## amorphous In-Ga-Zn-O (In:Ga:Zn = 3:2:1), O atom (bonded to 2 In and 2 Ga at 1.83 to 2.57 Å), defect-free, quenched sample 2
LAK on r²SCAN geometries results
remark: such values missed their lab check; a learned potential made the glass; the sign means little, as η is near 1
C_Q(¹⁷O): -2.67 MHz